crystal  symmetry  theory  formation energy [eV/atom]
In4Mg4Ca3  Immm  DFT (r2SCAN)  -0.37